## B2 AgLi
PBE+D3 results
remark: without LO-TO splitting
highest zone-center phonon: 348 cm-1

## Cu₂MoRu (space group P4/mmm, no. 123)
GGA-PBEsol results
remark: without LO-TO splitting
highest zone-center phonon: 259 cm-1

## Al₃PSb₂ (space group I-4m2, no. 119)
PET-OMAD-S (machine-learned potential) results
remark: without LO-TO splitting
highest zone-center phonon: 378 cm-1

## TaW₃ (space group Cmmm, no. 65)
r²SCAN results
remark: without LO-TO splitting
highest zone-center phonon: 212 cm-1